According to DFT-PBEsol, ferroelectric LiNbO<sub>3</sub> has a calculated band gap of 3.47 eV. In the lab, it shows an optical gap of 3.78 eV (ferroelectric, direct, optical absorption).
At the DFT-PBE level, covellite CuS shows a formation energy of -0.20 eV per atom. When CuS (P63/mmc) is measured, the formation enthalpy is -53.1 kJ/mol, or -0.275 eV/atom (298 K).
According to PET-OMat-S (machine-learned potential), the (100) surface of ZrWTe8 (P422) (6.6 Å film) has a surface energy of 0.07 J/m².
According to DFT-PBEsol, the neutral Vac<sub>Al</sub> defect in titanium niobium aluminum carbide (TiNbAlC) (P-3m1, no. 164) (32-atom cell) has a density of states within about 0.4 eV of the Fermi level of 0.471 states/eV per atom.
According to PBE0@PBE, the (110) surface of vacancy-ordered double perovskite Cs<sub>2</sub>PtBr<sub>6</sub> (15.0 Å film) has an electron affinity of 4.51 eV.
According to DFT-PBE, the (11-20) surface of lanthanum yttrium oxide (LaYO<sub>3</sub>) (P-3m1, no. 164) (3.8 Å film) (remark: doubtful: it includes the strain energy of another functional's geometry) has a surface energy of 1.01 J/m².
At the DFT-PBEsol level, the Sn<sub>Sc</sub> defect (site 2 of 2) in scandium indium aluminum oxide (Sc<sub>2</sub>InAlO<sub>6</sub>) (R3, no. 146) (1 in 8) shows a lattice constant a of 5.256 Å, a lattice constant c of 13.99 Å, a mean distance from the doped site to its 6 nearest neighbours of 2.222 Å and a change in volume per atom of 1.159 %.
At the GFN1-xTB (tight binding) level, SiGe (P3m1) shows a calculated widest gap near the Fermi level of 0.370 eV and a calculated gap between filled and empty levels of 0.370 eV. When Si0.5Ge0.5 (alloy, amorphous) is measured, the optical gap is 1.45 eV (film, hydrogenated a-Si,Ge:H, about 50 at.% Ge, glow discharge, Tauc plot).
According to DFT (LDA), the (11-20) surface of SnSiGe2 (R3m) (8.2 Å film, hydrogen-capped) has an electron affinity of 3.71 eV.
According to DFT-PBE, ilmenite-type MnNiO3 (R-3) (remark: not the ground state) has a largest spin moment on one atom of 2.902 μB. Measurements on MnNiO3 (R-3) find an ordered moment of 2.2 μB (for Mn, neutron diffraction).
At the PW91 level, Mg<sub>2</sub>SSe (P3m1, no. 156) (remark: doubtful: it includes the strain energy of another functional's geometry) shows a formation energy of -1.39 eV per atom.
According to PBE0@PBE, a 2D sheet of cadmium tin sulfide (CdSnS<sub>2</sub>) (R3m, no. 160) (2 layers) has a calculated smallest direct gap of 2.201 eV.